Calculated properties

Q: What does PBE0 give for hexagonal lithium bismuthide in P6₃/mmc (-0.8% uniaxial deformation along [0001])?
A: The theoretical direct gap Eg,dir is 2.138 eV.

Q: What does hybrid DFT (HSE06) give for AlBNSb in P-6m2 (remark: doubtful: the step to a band edge, which was taken from another method's bands, may not hold here)?
A: The theoretical direct gap Eg,dir is 0.586 eV.

Q: What does LDA (VWN) give for trigonal ordered Hg₀.₅Zn₀.₅S in P3m1 (+3% [112̄0] uniaxial strain, lateral dimensions fixed)?
A: The theoretical direct gap Eg,dir is 0.191 eV.

Task: estimate the DFT-PBE result for tetragonal Al₃PSb₂ in I4̄m2.
Answer: theoretical direct gap Eg,dir 0.816 eV

Task: estimate the revTPSS result for Mg3O2S in P-3m1.
Answer: theoretical direct gap Eg,dir 0.504 eV

Task: estimate the HSE06@PBE result for trigonal WMo₃S₄Se₄ in P3m1.
Answer: theoretical direct gap Eg,dir 1.846 eV

Task: estimate the DFT-PBE result for monoclinic MgCd₂Zn₂O₅ in C2/m.
Answer: theoretical direct gap Eg,dir 1.398 eV

Q: What does HSE06@PBE give for BaPbO3 in Imma (+2.4% biaxial strain in the (001) plane, other dimensions held) (remark: doubtful: the step to a band edge, which was taken from another method's bands, may not hold here)?
A: The theoretical direct gap Eg,dir is 0.433 eV.